First-principles data

Crystal	System	Method	Maximum Hirshfeld spin population on a single terminal O atom bonded to the central Nb	Hirshfeld ρ$_s$(OH ligand)
gaseous NbO2(OH)⁺	doublet, cation of: hydroxodioxoniobium	ωB97X-D3(BJ)	0.91	0.00